Calculated properties

[DFT (PBE)] cubic SrTiO3 in Pm-3m, neutral O vacancy, 40-atom cell, from the pure elements: defect formation energy = 5.17 eV
[rSCAN] Ga3AlAs4 in P3m1, neutral As vacancy (site 4 of 4), 32-atom cell, from the pure elements (remark: doubtful: it includes the strain energy of another functional's geometry): defect formation energy = 3.50 eV
[DFT (PBEsol)] Ga2AlAs3 in P1, neutral Ga-on-Al antisite (site 1 of 2), 24-atom cell, from the pure elements: defect formation energy = 0.25 eV
[WC] B6As in R-3m, neutral B-on-As antisite, 28-atom cell, As-rich (remark: doubtful: it includes the strain energy of another functional's geometry): defect formation energy = 4.16 eV